With r²SCAN, we obtain for double perovskite LuO6RuSr2 (300 K) a third- to second-order force ratio F3/F2 in percent at classical thermal displacements of 15, a percentage of the inverse lifetime of heat-carrying phonons due to four-phonon collisions of 9 and a percentage of lattice thermal conductivity from wave-like tunnelling of 12.

With r²SCAN+U, we obtain for CoErO3 perovskite (600 K) a third- to second-order force ratio F3/F2 in percent at classical thermal displacements of 20, a percentage of the inverse lifetime of heat-carrying phonons due to four-phonon collisions of 9 and a percentage of lattice thermal conductivity from wave-like tunnelling of 10.

Calculations on AuRhSe2 (space group R-3m) with r²SCAN yield a frequency of the highest polar LO mode of 286 cm^-1.

Calculations on IrO6Y3 (space group R-3) with r²SCAN yield an average on-site harmonic force constant for yttrium of 239 N/m, an average on-site harmonic force constant for iridium of 486 N/m and an average on-site harmonic force constant for oxygen of 188 N/m.